{"compound": "Pb₄SSeTe₂", "space_group": "Pm", "method": "LDA", "direction-averaged hole mass mh (harmonic mean) [mₑ]": 0.163}
{"compound": "ordered Ga₀.₇₅Al₀.₂₅N", "space_group": "Pm", "system": "at 20 GPa", "method": "PBEsol", "calculated bandgap [eV]": 3.0, "lab value": "Ga0.75Al0.25N (alloy, amorphous): optical gap = 4.1 eV (film, from transmission cutoff near 300 nm, UV-visible transmission)"}